formula & case & functional & remark & result \\
\hline
gas-phase reaction Nb(CH$_3$)$_3$Cl$_2$ + N$_2$H$_4$ → Nb(NH$_2$NH)(CH$_3$)$_3$Cl + HCl & - & ωB97M-V//ωB97X-D3(BJ) & this method missed its lab check on activation energies; a lower saddle may exist; a far lower saddle may exist & enthalpy of activation at 298 K (singlet pathway, from separated reactants) 28.4 kJ mol⁻¹ \\
pristine anatase TiO$_2$(101) & ordered monolayer of the phosphonic acid C12H24F3O3P (R-PO(OH)2 → RPO3H* + H*, R = 12,12,12-trifluorododecyl, H* on a surface anion), molecules packed at 3.88 per nm², 3 to a cell & r2SCAN+rVV10 on rev-vdW-DF2 geometries & this kind of calculation missed its lab check; such changes were mostly too negative; protons moved, so the layer isn't quite the equation's product & ΔWF upon coating (vacuum-level offset, band bending not included) -0.39 eV \\
amorphous In-Ga-O with In:Ga = 3:1 & H atom (neighbours Ga at 1.88 Å (which has 5 O), In at 1.92 Å (4 O), In at 2.25 Å (5 O); nearest O at 2.47 and 2.48 Å) at an O vacancy holding one H (charge -1; as H on metal; the missing O was bonded to 3 In and 1 Ga; nearest metals In at 1.9 Å, In at 2.0 Å, Ga at 2.1 Å, In at 2.7 Å and Ga at 3.7 Å) & HSE06 on r2SCAN geometries & such values missed their lab check, which had only other elements; a learned potential made the glass; it may ionize in a larger cell; metals trap two of the electrons, and in HSE06 such forms are almost never as stable as charge +1 & ²H QCC (C_Q) 0.051 MHz; EFG asymmetry parameter η 0.37 \\
Gd,Si-codoped polar orthorhombic (Pca2_1) Hf$_{0.5}$Zr$_{0.5}$O$_2$ with Gd on 12.5% and Si on 6.25% of the cation sites and compensating vacancies on 3.12% of the O sites & 0 GPa, Hf$_{13}$Zr$_{13}$Gd$_4$Si$_2$O$_{62}$ quasirandom supercell, single configuration & HSE06 hybrid DFT & the polar phase is strongly distorted; a more distorted form of the stress-free polar phase is lower & average low-frequency dielectric constant at constant strain 25.8; static dielectric constant for E ∥ a (long axis), clamped cell 20.8; ε$_{22}$(0), electronic plus ionic, at fixed strain 25.8; static k value along the polar c axis at fixed strain 30.9 \\